Calculated properties

nickel substituted for silicon at the (110) twin boundary in MnP-structured NiSi, one antisite per 0.68 nm² of boundary area by r2SCAN meta-GGA (remark: not checked against measurements) => E_seg at the most stable segregation site, relative to a substitutional site in bulk NiSi (negative if bound) -1.03 eV